DFT results

r²SCAN+rVV10 predicts that SnReTe4 (P3m1) has a ΔE_f of 0.1 eV atom⁻¹.

LDA predicts that ZnMg₄O₅ (I4/m) has a calculated bandgap of 3.3 eV.

r²SCAN+D4+SOC gives CuThKS₃ (Cmcm) (remark: doubtful: it includes the strain energy of another functional's geometry) a ΔE_f of -1.7 eV atom⁻¹.

PBE gives GaIn₂ScO₆ (R3) a ΔE_f of -2.1 eV atom⁻¹.

rev-vdW-DF2 gives Ge₂SSe (R3̄m) a ΔE_f of -0.4 eV atom⁻¹.

PBE predicts that KNaPt4Se3S3 (Cm) (+0.8% biaxial strain in the (001) plane) (remark: doubtful) has an orientationally averaged effective hole mass (harmonic average) of 1.235 m_0.

PBEsol gives GeSi₄C (P3m1) ((0001) in-plane biaxial strain of +1%) a DOS within ~0.2 eV of E_F of 0.132 states/eV per atom, a strain energy of 1.944 meV/atom and a direction-averaged in-plane stress σ_ip (positive for tension) of 1.864 GPa.

PBE+U gives a 2D slab of CoCl₂ (uniaxially strained in-plane by +2%, normal to a shortest lattice vector, remaining dimensions unchanged) an EA of 4.8 eV.